- rubidium cadmium trichloride [#194], under biaxial strain of -0.75% in the (10-10) plane: ωB97X computed smallest direct gap 9.698 eV
- Al3Ga2InAs6 [#156], +4.5% biaxial (0001) strain at constant perpendicular cell length: TASK computed smallest direct gap 1.082 eV